DFT results

Q: What does r2SCAN+rVV10 shifted to the HSE06 gap give for Al2BiP (I-42d)?
A: The calculated absorption onset energy minus bandgap is 0.76 eV, the photon energy at which the direct absorption coefficient reaches 10 μm⁻¹ is 2.61 eV, the α at 589 nm (direct transitions only) is 0.53 per μm and the ideal solar cell efficiency for a 0.5 μm thick absorber with direct absorption only is 12.2 %.

Task: estimate the r²SCAN result for V$_2$CAs MAX phase.
Answer: ⟨q$_{Bader}$⟩(V) 1.35 e, ⟨q$_{Bader}$⟩(C) -1.77 e and ⟨q$_{Bader}$⟩(As) -0.94 e

Task: estimate the r2SCAN+rVV10 result for Ca3S2Cl2 (C2/m).
Answer: number of electrons in occupied 3p states per S atom 5.4, sulfur 3p band centre (filled states only, valence band top at zero) -0.81 eV, number of electrons in occupied 3p states per Cl atom 5.8 and chlorine 3p band centre (filled states only, valence band top at zero) -3.03 eV

Q: What does r2SCAN+U+rVV10 shifted to the HSE06 gap give for RbBiNiBr6 (P312)?
A: The photon energy at which the direct absorption coefficient reaches 1 μm⁻¹ is 3.91 eV, the calculated absorption onset energy minus bandgap is 0.46 eV, the photon energy at which the direct absorption coefficient reaches 10 μm⁻¹ is 4.06 eV, the α at 589 nm (direct transitions only) is 0.00 per μm and the ideal solar cell efficiency for a 0.5 μm thick absorber with direct absorption only is 0.3 %.

Task: estimate the r²SCAN result for La$_2$CuN$_2$F$_2$ (I4/mmm, #139).
Answer: unscreened Drude plasma energy 3.45 eV, minimum Drude plasma frequency over polarization directions 0.01 eV, energy of the lowest-lying plasmon 11.45 eV, onset of interband transitions 0.99 eV, solar absorptivity of the opaque material 67 % and visible light transmittance of a 10 nm film 85 %

Task: estimate the r²SCAN result for Ta6NiRu (Pm-3).
Answer: total DOS at the Fermi energy calculated with SOC 0.64 per eV per atom and cohesive energy with SOC 7.16 eV per atom

Task: estimate the r2SCAN+SOC result for CoRhPd (I4mm, #107).
Answer: magnetocrystalline anisotropy energy per unit volume 0.36 MJ/m³, E$_{MAE}$ 0.092 meV per magnetic atom, magnetic anisotropy field H$_K$ 0.91 T, magnetic hardness parameter √(K/(μ₀M_s²)) 0.67, upper bound on (BH)_max 203 kJ/m³ and net spin magnetization 1.01 T

Task: estimate the r²SCAN result for Zr4GaGe7 (I-4m2).
Answer: ρλ along the worst axis 72.0 ×10⁻¹⁶ Ω m²

Task: estimate the r2SCAN+U result for MnPt$_3$O$_6$ (Cmmm, #65).
Answer: electron mass parallel to the c-axis 1.6 m0, electron effective mass along [100] 3.1 m0 and electron effective mass along b 4.6 m0

Q: What does r²SCAN give for Hf$_6$MnSe$_2$ (P-62m, #189)?
A: The saturation magnetisation μ_0M_s is 0.14 T and the spin polarization at the Fermi level is -2 %.

Task: estimate the r2SCAN+rVV10 result for K$_3$NaTl$_4$Br$_8$ (R-3m, #166).
Answer: calculated E$_{gap}$ 3.48 eV

Task: estimate the r2SCAN+rVV10 shifted to the HSE06 gap result for C$_{28}$H$_{24}$N$_8$O$_{10}$Zn (P-1, #2).
Answer: long-wavelength refractive index 1.86, optical permittivity ε$_{opt}$ 3.45, index of refraction at 589 nm 1.94, optical anisotropy Δn in the long-wavelength limit 0.590, birefringence at 589 nm 0.724 and constringence 11